Computed values

An N atom (in C6H6N; bonded to H and C, and to Ga of the surface) of the adsorbed product of the step OH* + aniline → NHPh* + H2O on hydroxylated β-Ga2O3(010), with 5.8 terminal OH and 5.8 bridging OH per nm² (coverage 0.73 per nm²) was studied in r2SCAN ΔSCF on r2SCAN+rVV10 geometries (remark: not checked against measurements; the product may have lower forms), where its N 1s binding energy shift relative to N bonded to 2 H and C in gas-phase aniline equals -2.92 eV, its initial-state part of the N 1s shift (relative to N bonded to 2 H and C in gaseous aniline) equals -0.98 eV and its final-state (screening) part of the N 1s shift (relative to N bonded to 2 H and C in gaseous aniline) equals -1.94 eV. Within PBEsol ΔSCF on r2SCAN+rVV10 geometries, an N atom (bonded to C and W) of intact adsorbed W(NtBu)2(NMe2)2 on pristine α-Al2O3(0001) (coverage 0.73 per nm²) (remark: not checked against measurements; less sure, as electrons probably drifted into a level that the hole pulls down) is found to have a core-level N 1s binding-energy shift (relative to N bonded to C and W in gaseous W(NtBu)2(NMe2)2) of 1.27 eV. An N atom (in C6H20N4Ta; bonded to 2 C and Ta; one of 3 alike) of the adsorbed product of the step N-Ta(NMe2)4* + NH3 → N-Ta(NH2)(NMe2)3* + HNMe2 (earlier: Ta(NMe2)5 binds at N-H and loses NMe2 as HNMe2) on β-Si3N4 (0001) with surface densities of 6.0 nm⁻² for NH2 and 6.0 nm⁻² for NH (coverage 0.67 per nm²) was studied in HSE06 ΔSCF on r2SCAN+rVV10 geometries (remark: not checked against measurements; the product may have lower forms), where its core-level N 1s binding-energy shift (relative to N bonded to 2 C and Ta in gaseous Ta(NMe2)5, the mean over its unlike such atoms) equals -0.92 eV. An N atom (bonded to 2 C and Hf, and to Zn of the surface) of intact adsorbed Hf(NMe2)4 on bare, unpassivated amorphous InGaZnO4 (coverage 0.86 per nm²) was studied in r2SCAN ΔSCF on r2SCAN+rVV10 geometries (remark: not checked against measurements; one small patch, and a learned potential made the glass; partly dissociated, with a bond stretched by over 18%), where its core-level shift (CLS) of N 1s referenced to the N atom with 2 C and one Hf as nearest neighbors in an isolated Hf(NMe2)4 molecule equals 1.43 eV, its initial-state N 1s CLS vs N bonded to 2 C and Hf in Hf(NMe2)4(g) equals 2.53 eV and its final-state relaxation part of the N 1s chemical shift relative to N bonded to 2 C and one Hf in an isolated Hf(NMe2)4 molecule equals -1.10 eV. An N atom (in C12H16HfN; bonded to 2 H and Hf; accepting 2 H bonds from O) of the adsorbed product of the step O-Hf(MeCp)2(OMe)* + NH3 → O-Hf(MeCp)2(NH2)* + MeOH (earlier: Hf(MeCp)2Me(OMe) binds at O-H and loses Me as CH4) on α-cristobalite SiO2(101) with 4.9 single silanols per nm² (coverage 0.61 per nm²) was studied in HSE06 ΔSCF on r2SCAN+rVV10 geometries (remark: not checked against measurements; the product may have lower forms), where its N 1s BE shift from N with 3 bonded H neighbors in NH3 vapor equals -2.09 eV. Within r2SCAN ΔSCF on r2SCAN+rVV10 geometries, an N atom (in C4H12NSi; bonded to 2 C and Si, and to Al of the surface) of reacted SiMe3(NMe2) (split into C4H12NSi (on Al and N) and CH3 (on Al)) on bare AlN (10-10) substrate (coverage 1.08 per nm²) (remark: not checked against measurements; other products may be lower) is found to have a N 1s core-level shift relative to N bonded to 2 C and one Si in gas-phase SiMe3(NMe2) of 1.04 eV, a N 1s XPS binding energy shift due to initial-state effects, relative to N attached to 2 C and Si in N-(trimethylsilyl)dimethylamine (TMSDMA) vapor of 2.41 eV and a ΔBE_FS(N 1s) (final-state term, vs N bonded to 2 C and Si in gas-phase Me3SiNMe2) of -1.37 eV. Within PBEsol ΔSCF on r2SCAN+rVV10 geometries, an N atom (in C2H6N; bonded to 2 C, and to 2 Ru of the surface; one of 2 alike) of the adsorbed product of the step Ti(NMe2)3* → Ti(NMe2)2* + NMe2* (earlier: Ti(NMe2)4 dissociates at its bond to NMe2) on clean Ru(0001) (coverage 0.99 per nm²) (remark: not checked against measurements; the product may have lower forms) is found to have a N 1s core-electron binding energy shift (ΔCEBE) referenced to N attached to 2 C and one Ti in gaseous Ti(N(CH3)2)4 after addition of the work function of the surface without adsorbates of 0.90 eV. The P-H pair (P_{Si}–H_{i}) in Si2N2O (Cmc21) (charge 0, atom: N with 1 P at 1.69 Å and 2 Si at 1.73 to 1.76 Å, 1.7 Å from the defect) was studied in r2SCAN ΔSCF (remark: such values missed their lab check), where its N 1s core-level binding energy shift from the defect-free crystal equals 0.29 eV, its initial-state term of ΔEB(N 1s) (defective minus perfect crystal) equals 0.43 eV and its ΔEB(N 1s) due to final-state effects (vs. the pristine host) equals -0.14 eV.